{"formula": "MgZn3Si4As8", "sg": "P1", "xc": "HSE06 hybrid DFT", "remark": "doubtful: it includes the strain energy of another functional's geometry", "E_mix (ref. MgSiAs2 and ZnSiAs2, both Pna21) [meV atom⁻¹]": 5.881}